Computed values

Compound  Space group  Functional  Absorption cross section per particle volume (C_abs/V) for a small sphere immersed in water, 400 to 700 nm [μm²/μm³]  Absorption cross section per particle volume (C_abs/V) for a small sphere immersed in water, 700 to 1350 nm [μm²/μm³]
MgPd2Al9  I4_1/amd  r2SCAN meta-GGA  9.2  2.5